Computed values

Al2SiO5 in Pnnm was studied in mBEEF (remark: doubtful: it includes the strain energy of another functional's geometry), where its energy of formation equals -3.3 eV/atom. Measurements on it find a formation enthalpy of -2587.5 kJ/mol (andalusite, 298.15 K).

Within r2SCAN meta-GGA, B2AsSb in P-4m2 ([001] axis strained uniaxially by -0.75%) is found to have an energy relative to the unstrained cell of 0.611 meV/atom and a uniaxial stress, positive in tension of -1.595 GPa.